At the DFT (PBEsol) level, Nb2Ru in P-3m1 shows a formation energy of -0.23 eV per atom.
At the DFT (r2SCAN) level, CsNa2SbO4 in I-42m shows a volume of 18.2 Å³ per atom.
At the hybrid DFT (HSE06) level, diplatinum silicide in No. 139 (-2% [001] uniaxial strain) (remark: without LO-TO splitting) shows a highest zone-center phonon of 336 cm⁻¹.
At the hybrid DFT (HSE06) level, Cd3ZnSeTe3 in No. 160 (remark: without LO-TO splitting) shows a highest zone-center phonon of 211 cm⁻¹.
At the DFT (r2SCAN) level, Cr2MoVN4 in No. 156 (remark: without LO-TO splitting) shows a highest zone-center phonon of 634 cm⁻¹.
According to DFT (r2SCAN), CsRbK2Cd4As4 in C2/m has a shortest distance from Rb to its first shell of neighbours of 3.807 Å and a longest distance from Rb to its first shell of neighbours of 3.875 Å.
At the SG4 level, omega-phase titanium (-2.4% [1-100] uniaxial strain) (remark: doubtful: the average over energy may be far from the value at the Fermi level itself, and can even change the other way) shows a density of states within about 0.2 eV of the Fermi level of 0.964 states/eV per atom.
At the HISS+SOC level, TiMo3Si2C6 in P3m1 (+0.75% uniaxial strain along [0001]) shows a density of states within about 0.4 eV of the Fermi level of 0.277 states/eV per atom, an energy relative to the unstrained cell of 0.802 meV/atom and a uniaxial stress, positive in tension of 2.691 GPa.
According to PET-OMAD-S (machine-learned potential), AlGa4Sb2As3 in No. 8 has a volume of 24.9 Å³ per atom.
According to DFT (PBEsol), VRh7 in Fm-3m has a phonon-limited resistivity at 300 K of 10.4 μΩ cm.
At the r2SCAN+D3(BJ)-ATM level, K3LuTa2O8 in No. 164 shows a lowest optical phonon at the zone centre (negative if imaginary) of -32.22 cm⁻¹, a mean electronic relative permittivity of 3.041, a long-wavelength refractive index (mean over directions) of 1.744 and a birefringence (extraordinary less ordinary index) of 0.038.
At the B3PW91 level, CdHgSe2 in Cm (+1.5% biaxial strain in the (001) plane, other dimensions held) shows a calculated smallest direct gap of 0.812 eV.
According to PBEsol+DMFT, MnPtO4 in P-1 has a largest lasting moment of a d shell in the paramagnet of 2.992 μB and a largest instantaneous moment of a d shell of 3.183 μB.
According to PET-OMat-S (machine-learned potential), MgHf2Au3 in No. 123 (under an applied pressure of 5 GPa) (remark: without LO-TO splitting) has a highest zone-center phonon of 252 cm⁻¹.
According to hybrid DFT (HSE06), KCaCO3F in No. 187 has a calculated smallest direct gap of 6.109 eV.
According to DFT (PBEsol), Sc2TeSe in No. 187 has an elastic constant C13 of 70.05 GPa, an elastic constant C33 of 135.9 GPa, an elastic constant C44 of 73.05 GPa, a Drude plasma energy (mean over directions) of 2.986 eV, a Drude plasma energy (in the basal plane) of 2.858 eV and a Drude plasma energy (along c) of 3.225 eV.